Crystal & Space group & Case & Functional & Remark & Result \\
\hline
Pd9CdIn2 & P-3m1 & - & HSE06 & - & theoretical band gap 0.00 eV \\
Sr2GaO3H & I4mm & - & PBEsol & - & bulk modulus 101 GPa \\
GaGeV4 & P4/mmm & -1% biaxial strain in the (001) plane & r2SCAN & without LO-TO splitting & top optical phonon 338 cm⁻¹ \\
Na2La2Se3S & Cm & - & PBEsol+D3(BJ) & - & volume 25.5 Å³ per atom \\
Au2Cl2CsF4Rb & Cm & - & PBEsol & - & bulk modulus 10 GPa \\
HgSb2Se2Cl2 & C2/m & +1.6% biaxial strain in the (001) plane & r2SCAN & without LO-TO splitting & top optical phonon 215 cm⁻¹ \\
FKRb2Te & P4/mmm & - & TASK & - & mean electron mass 0.42 electron masses \\
MoRh & Cmmm & - & MACE-MPA-0 (machine-learned potential) & - & energy of formation -0.17 eV per atom \\